DFT results

GGA-PBE run on Rb2MoO4 [C2/m], +3% uniaxial strain along [100], other dimensions held finished: hole mass (harmonic mean over directions) = 4.479 m_e, energy relative to the unstrained cell = 1.915 meV/atom, uniaxial stress, positive in tension = 1.009 GPa
DFT-LDA run on diantimony trisulfide, isolated sheet finished: hole mass (harmonic mean over directions) = 1.929 m_e
TASK run on cubic K2PtBr6 [Fm-3m], +2.4% shear strain between [110] and [001] finished: hole mass (harmonic mean over directions) = 1.220 m_e
DFT-LDA run on BaTiO3 [Amm2], +1.2% biaxial strain in the (001) plane finished: hole mass (harmonic mean over directions) = 1.216 m_e
r2SCAN+D4 run on orthorhombic InGaAl2Sb4 [Pmm2] finished: hole mass (harmonic mean over directions) = 0.133 m_e
rev-vdW-DF2 run on hexagonal AlBN2 [P-6m2] (remark: doubtful) finished: hole mass (harmonic mean over directions) = 1.889 m_e
RPBE run on trigonal ordered Na1.5Li1.5Sb [P3m1], same cell size and shape as Na3Li3As2 finished: hole mass (harmonic mean over directions) = 0.382 m_e
GGA-PBE run on monoclinic Hf2Si2SO7 [Cm] (remark: doubtful) finished: hole mass (harmonic mean over directions) = 1.595 m_e
PW91 run on Bi2Te2S, isolated sheet, uniaxial strain of +2.4% parallel to the shortest primitive vector finished: hole mass (harmonic mean over directions) = 0.270 m_e
GGA-PBE run on tetragonal Cs5SrCaP3 [I-4m2] finished: hole mass (harmonic mean over directions) = 0.670 m_e
GGA-PBEsol run on monoclinic LuScSi2O7 [C2/c], C2-type order, 33% pairs of dissimilar atoms finished: hole mass (harmonic mean over directions) = 2.912 m_e
GGA-PBE run on zinc-blende boron monophosphide finished: hole mass (harmonic mean over directions) = 0.280 m_e
GGA-PBEsol run on tetragonal ordered Mg0.625Cd0.375S [P-4] finished: hole mass (harmonic mean over directions) = 0.553 m_e
GGA-PBEsol run on Pb2BiNbO6 [Pmm2] (remark: doubtful) finished: hole mass (harmonic mean over directions) = 1.442 m_e
GGA-PBE run on SrCaO2 [P-6m2] finished: hole mass (harmonic mean over directions) = 0.828 m_e, shear modulus (Hill average) = 45.56 GPa, Young's modulus (Hill average) = 116.5 GPa, elastic constant C11 = 159.7 GPa, elastic constant C12 = 66.46 GPa
PBEsol+D3(BJ)-ATM run on fluorite thorium(IV) oxide, +2% (001) biaxial strain, out-of-plane dimension fixed (remark: doubtful) finished: hole mass (harmonic mean over directions) = 1.224 m_e
GGA-PBEsol run on trigonal ordered Ga0.375Al0.625As [P3m1] finished: hole mass (harmonic mean over directions) = 0.194 m_e
GGA-PBEsol run on tetragonal BaCaZr2O6 [I-42m] finished: hole mass (harmonic mean over directions) = 1.259 m_e
AM05 run on triclinic TlKAs2F12 [P-1] (remark: doubtful) finished: hole mass (harmonic mean over directions) = 6.022 m_e
PBEsol+SOC run on rock-salt magnesium selenide [Fm-3m] finished: hole mass (harmonic mean over directions) = 0.330 m_e
rSCAN run on rhombohedral ordered MgS0.5Se0.5 [R3m] (remark: doubtful) finished: hole mass (harmonic mean over directions) = 0.628 m_e
DFT-LDA run on orthorhombic Na2PtO2 [Immm], +1.2% biaxial strain parallel to (001) (remark: doubtful) finished: hole mass (harmonic mean over directions) = 2.377 m_e
GGA-PBEsol run on orthorhombic K2GeAs2 [Ibam], +3% biaxial strain parallel to (001) finished: hole mass (harmonic mean over directions) = 0.976 m_e, energy relative to the unstrained cell = 6.743 meV/atom, mean in-plane stress, positive in tension = 1.243 GPa
GGA-PBE run on orthorhombic tridymite (silicon(IV) oxide) [C2221], +1% biaxial strain parallel to (100) (remark: doubtful) finished: hole mass (harmonic mean over directions) = 2.286 m_e